{"formula": "hexagonal K₄Na₂AsBi", "sg": "P6̄m2", "case": "tellurium dopant on an arsenic site (Te_As), substituted fraction x = 1/4", "xc": "HSEsol", "total magnetic moment per cell [Bohr magnetons]": 1, "maximum atom-resolved spin moment [Bohr magnetons]": 0.009}
{"formula": "triclinic BaBi₂F₁₂", "sg": "P1̄", "case": "neutral fluorine vacancy (V_F) (site 5 of 6), 30-atom host supercell", "xc": "r²SCAN+D3(BJ)", "total magnetic moment per cell [Bohr magnetons]": 1, "maximum atom-resolved spin moment [Bohr magnetons]": 0.215}
{"formula": "RuAl2", "sg": "Fddd", "case": "Ca substituting for Ru, 1 in 8", "xc": "DFT (r2SCAN)", "remark": "doubtful", "total magnetic moment per cell [Bohr magnetons]": 0.222, "maximum atom-resolved spin moment [Bohr magnetons]": 0.027}
{"formula": "monoclinic LaAlTa₂O₈", "sg": "Cm", "case": "neutral aluminum-on-tantalum antisite defect (Al_Ta) (site 2 of 2), 24-atom host supercell", "xc": "DFT (r2SCAN)", "remark": "doubtful", "total magnetic moment per cell [Bohr magnetons]": 2, "maximum atom-resolved spin moment [Bohr magnetons]": 1.152}
{"formula": "Th3P4-type U₃Sb₄", "case": "tantalum dopant on a uranium site (Ta_U), substituted fraction x = 1/12", "xc": "MS-PBEl", "remark": "doubtful: the cell isn't fully relaxed", "total magnetic moment per cell [Bohr magnetons]": 24.5, "maximum atom-resolved spin moment [Bohr magnetons]": 2.207}
{"formula": "monoclinic WAlO₄", "sg": "C2/m", "case": "scandium dopant on a tungsten site (Sc_W), substituted fraction x = 1/6", "xc": "DFT (r2SCAN)", "total magnetic moment per cell [Bohr magnetons]": 1, "maximum atom-resolved spin moment [Bohr magnetons]": 0.434}
{"formula": "trigonal ordered GaTe₀.₂₅S₀.₇₅", "sg": "P3m1", "case": "neutral gallium vacancy (V_Ga) (site 1 of 4), 32-atom host supercell", "xc": "BEEF-vdW", "remark": "doubtful: the moment doesn't fit the electron count, so bands are partly filled on this k-mesh", "total magnetic moment per cell [Bohr magnetons]": 0.746, "maximum atom-resolved spin moment [Bohr magnetons]": 0.048}
{"formula": "tetragonal CuMn₅S₈", "sg": "I4̄m2", "case": "germanium dopant on a manganese site (Ge_Mn) (4-fold site), substituted fraction x = 1/10", "xc": "HISS", "total magnetic moment per cell [Bohr magnetons]": 11, "maximum atom-resolved spin moment [Bohr magnetons]": 4.220}
{"formula": "monoclinic ordered Cs₀.₂₅Rb₀.₂₅K₀.₅Cl", "sg": "P2/m", "case": "neutral potassium vacancy (V_K) (site 2 of 2), 32-atom host supercell", "xc": "DFT (r2SCAN)", "total magnetic moment per cell [Bohr magnetons]": 1, "maximum atom-resolved spin moment [Bohr magnetons]": 0.148}
{"formula": "Co2NiAg", "sg": "I4/mmm", "case": "Pb substituting for Ag, 1 in 9", "xc": "vdW-DF-C09", "remark": "doubtful", "total magnetic moment per cell [Bohr magnetons]": 34.71}
{"formula": "triclinic InNH₅OF₄", "sg": "P1̄", "case": "neutral hydrogen vacancy (V_H) (site 3 of 5), 24-atom host supercell", "xc": "DFT (r2SCAN)", "total magnetic moment per cell [Bohr magnetons]": 1}
{"formula": "orthorhombic K₃Ta₂NbO₉", "sg": "Cmmm", "case": "neutral fluorine interstitial defect (Fᵢ), 30-atom host supercell", "xc": "optB88-vdW", "total magnetic moment per cell [Bohr magnetons]": 1, "maximum atom-resolved spin moment [Bohr magnetons]": 0.618}
{"formula": "rhombohedral HNiOF", "sg": "R3m", "case": "neutral hydrogen vacancy (V_H), 28-atom host supercell", "xc": "DFT (r2SCAN)", "total magnetic moment per cell [Bohr magnetons]": 15, "maximum atom-resolved spin moment [Bohr magnetons]": 1.790}
{"formula": "epsilon-InSe", "sg": "P6̄m2", "case": "chromium dopant on an indium site (Cr_In) (site 1 of 2), 25% Cr-doped", "xc": "vdW-DF-cx", "remark": "doubtful: the moment doesn't fit the electron count, so bands are partly filled on this k-mesh", "total magnetic moment per cell [Bohr magnetons]": 3.292, "maximum atom-resolved spin moment [Bohr magnetons]": 3.232}
{"formula": "chalcopyrite CuBSe₂", "case": "chlorine dopant on a selenium site (Cl_Se), substituted fraction x = 1/16", "xc": "DFT (PBEsol)", "remark": "doubtful", "total magnetic moment per cell [Bohr magnetons]": 0.177, "maximum atom-resolved spin moment [Bohr magnetons]": 0.026}
{"formula": "MgCd2HgTe4", "sg": "I-42m", "case": "Ga substituting for Hg, 1 in 4", "xc": "r²SCAN50", "remark": "doubtful", "total magnetic moment per cell [Bohr magnetons]": 1}